Calculated properties

| Crystal | Case | Method | Remark | Result |
|---|---|---|---|---|
| gaseous RhMeF | name: fluoro(methyl)rhodium | binary-encounter-Bethe (BEB) theory on Hartree-Fock orbitals with an ωB97M-V threshold | not checked against measurements | electron-impact total ionization cross section (TICS) at 10 eV 0.0386 Å² |
| gaseous AgCl(PH3) | name: chloro(phosphine)silver | binary-encounter-Bethe (BEB) theory on G0W0 levels//ωB97X-D3(BJ) | not checked against measurements | electron-impact total ionization cross section (TICS) at 10 eV 0.175 Å²; electron-impact total ionization cross section (TICS) at 12 eV 1.14 Å²; electron-impact total ionization cross section (TICS) at 15 eV 3.03 Å²; electron-impact total ionization cross section (TICS) at 20 eV 6.28 Å²; electron-impact total ionization cross section (TICS) at 30 eV 10.6 Å²; electron-impact total ionization cross section (TICS) at 50 eV 13.8 Å² |
| gaseous SiH3(NMe2) | name: (dimethylamino)silane | binary-encounter-Bethe (BEB) theory on G0W0 levels//ωB97X-D3(BJ) | not checked against measurements | electron-impact total ionization cross section (TICS) at 10 eV 0.174 Å²; electron-impact total ionization cross section (TICS) at 12 eV 0.484 Å²; electron-impact total ionization cross section (TICS) at 15 eV 1.76 Å²; electron-impact total ionization cross section (TICS) at 20 eV 4.75 Å²; electron-impact total ionization cross section (TICS) at 30 eV 9.07 Å²; electron-impact total ionization cross section (TICS) at 50 eV 12.3 Å² |